r2SCAN predicts that the Mg-Ir-Cu compound Mg6IrCu5 in Cmmm, no. 65 has a reflectance (450 nm) of 69 %, a reflectance (550 nm) of 74 %, a reflectance (633 nm) of 74 % and a reflectance (650 nm) of 74 %.
r2SCAN + SOC gives the yttrium chromium vanadium oxide Y2CrVO8 in F222, no. 22 a spin magnetisation of 0.07 T.
r2SCAN+U+rVV10 predicts that the copper uranium chloride CuUCl6 in C2/m, no. 12 has a nearest neighbours (Cu–Cl) of 2.47 Å and a nearest neighbours (U–Cl) of 2.51 Å.
r2SCAN predicts that the Ba-Au-In compound Ba2Au5In3 in Ibam, no. 72 has an energy of formation of -0.63 eV/atom.
r2SCAN predicts that Sc4As2PS in P2/m, no. 10 has an electrons per atom (filled shells, P 3p) of 4.1, a band centre from the Fermi level (filled shells, P 3p) of -3.33 eV, an electrons per atom (filled shells, S 3p) of 4.8 and a band centre from the Fermi level (filled shells, S 3p) of -5.12 eV.
r2SCAN+rVV10 predicts that C7H2N4O4 in P21/c has a mean electron mass of 3.00 m_e.
HSE06 gives WP2O7 in P21, no. 4 a calculated least direct gap of 1.89 eV.
r2SCAN predicts that CaAuZn11 in C2/m has a states at Fermi level with spin-orbit coupling of 0.34 per eV per atom.
r2SCAN+rVV10 gives the potassium yttrium zinc chloride KYZnCl6 in P-31c, no. 163 a field gradient Vzz (Zn) of -0.39 ×10²¹ V/m², a field gradient's asymmetry (Zn) of 0.00, a quadrupole coupling size (Zn) of 1.14 MHz, a highest NQR line (Zn) of 0.342 MHz, a field gradient Vzz (Cl) of -5.72 ×10²¹ V/m² and a field gradient's asymmetry (Cl) of 0.92.
r2SCAN gives Sr2ZnF6 in Cmce a mean Bader basin volume (Sr) of 16.6 Å³, a mean Bader basin volume (Zn) of 8.7 Å³ and a mean Bader basin volume (F) of 14.0 Å³.
r2SCAN gives the scandium zirconium silicide Sc2ZrSi2 in P4/mbm, no. 127 a mean Bader charge (Sc) of 1.44 e, a mean Bader charge (Zr) of 0.68 e and a mean Bader charge (Si) of -1.78 e.
r2SCAN+rVV10 predicts that Cs2MgCl4 in Pnma has an electrons per atom (filled shells, Cs 5p) of 6.0, a band centre from the valence band top (filled shells, Cs 5p) of -5.76 eV, an electrons per atom (filled shells, Cl 3p) of 5.8 and a band centre from the valence band top (filled shells, Cl 3p) of -0.79 eV.